First-principles data

Calculations on the (331) surface plane of SrY15Au16 (Fm-3m) with r²SCAN yield a surface formation energy of 1.10 J m-2.
Calculations on the (010) surface plane of Hg8Cd7PtO16 (C2/m) with r²SCAN yield a surface formation energy of 0.62 J m-2.